Simulation summary

When BaAuGa2 (space group Cmcm) is calculated with WC, the average DOS within approximately ±0.2 eV of the Fermi level is 0.454 states/eV per atom.
When a (100) slab of Nb-Ir compound Nb8Ir (space group I4/mmm, no. 139) (t_film = 19.4 Å) is calculated with r2SCAN+SOC, the vacuum work function is 3.7 eV.